amorphous MgSiO3, reaction Mg-O + H2O → Mg-OH + H-O of one molecule with one Mg-O bond, at one 1.97 Å bond picked for a low transition state and for a low product, with the attacked Mg bonded to 4 O, and the leaving O to 1 Si and 2 Mg at angles of 91° and 141° to the bond | transition-state theory on r2SCAN+rVV10 (remark: not checked against measurements; a learned potential made the glass; other bonds change too; rough, as the saddle's unstable mode wasn't resolved; the attacked bond doesn't fully break; a higher saddle may lie on the way; no tunnelling or back reaction) | log₁₀ A (pre-exponential factor A in s⁻¹, with zero-point correction, 25 °C) 12.9 | log₁₀ A (pre-exponential factor A in s⁻¹, with zero-point correction, 400 °C) 12.8 | log₁₀ A (pre-exponential factor A in s⁻¹, with zero-point correction, 900 °C) 12.8